* monoclinic Pr2BC (C2/m): r²SCAN+rVV10 mean onsite force constant of the praseodymium atoms 124 N/m, mean onsite force constant of the boron atoms 262 N/m, mean onsite force constant of the carbon atoms 227 N/m
* cubic MnCaRb2F6 (Fm-3m): r²SCAN+U mean onsite force constant of the rubidium atoms 32 N/m, mean onsite force constant of the calcium atoms 184 N/m, mean onsite force constant of the manganese atoms 176 N/m, mean onsite force constant of the fluorine atoms 73 N/m
* monoclinic VSr2N3 (C2/c): r2SCAN mean onsite force constant of the strontium atoms 105 N/m, mean onsite force constant of the vanadium atoms 626 N/m, mean onsite force constant of the nitrogen atoms 217 N/m
* CaInBr3 (Cmcm): r²SCAN+rVV10 mean onsite force constant of the calcium atoms 82 N/m, mean onsite force constant of the indium atoms 19 N/m, mean onsite force constant of the bromine atoms 43 N/m
* CdAu2F8 (P4/mcc): r2SCAN mean onsite force constant of the cadmium atoms 138 N/m, mean onsite force constant of the gold atoms 568 N/m, mean onsite force constant of the fluorine atoms 149 N/m
* BiCuS (P1): r2SCAN mean onsite force constant of the bismuth atoms 86 N/m, mean onsite force constant of the copper atoms 67 N/m, mean onsite force constant of the sulfur atoms 120 N/m
* tetragonal BeMgSi2P4 (I-4): r2SCAN mean onsite force constant of the magnesium atoms 134 N/m, mean onsite force constant of the beryllium atoms 109 N/m, mean onsite force constant of the silicon atoms 243 N/m, mean onsite force constant of the phosphorus atoms 202 N/m
* cubic AgBa2As (Fm-3m): r²SCAN+rVV10 mean onsite force constant of the barium atoms 49 N/m, mean onsite force constant of the silver atoms 26 N/m, mean onsite force constant of the arsenic atoms 47 N/m